{"formula": "α-cristobalite SiO2(101) slab bearing 4.9 single silanols (≡Si-OH) per square nanometer of surface", "case": "band of the antisymmetric Si-Cl stretch of Cl bonded to Si (2 modes per cell) at the reacting site after the step O-SiMe3* + SiCl4 → O-SiCl3* + SiMe3Cl (earlier: SiMe3(NMe2) binds at O-H and loses NMe2 as HNMe2), simulation cell of 1.6 nm²", "xc": "rev-vdW-DF2", "remark": "the product may have lower forms", "⟨d⟩ of the stretching bonds [Å]": 2.040}